## BN (space group F4̄3m), (C_B–V_B) defect complex, charge +1, spin 3/2, about Cs symmetry, nucleus: N with 1 C at 1.45 Å and 2 B at 1.56 Å, 2.82 Å from the atom with the most spin
HSE06 results
smallest-magnitude principal value of the ¹⁴N hyperfine tensor: 11.0 MHz
¹⁴N A-tensor eigenvalue of intermediate magnitude: 11.3 MHz
A(¹⁴N) principal value (largest in magnitude): 33.1 MHz
core-polarization correction to the ¹⁴N Fermi-contact hyperfine coupling: -7.24 MHz